Simulation summary

formula  space group  system  method  remark  net magnetic moment [μB per atom]
F2MnO2Sr2  I4/mmm, no. 139  -  HSE06  not the ground state; doubtful: the run may have ended in a false, metastable or unconverged electronic or spin state  0.43
CuRh  Pm-3m, no. 221  -  optB88-vdW  -  0.46
CdMnO2Se2Sr2  Cm, no. 8  on the lattice of Sr2MnZnO2Se2  r²SCAN  -  0.00
CmNi2  Fd-3m, no. 227  -  GGA-PBEsol  not the ground state  2.32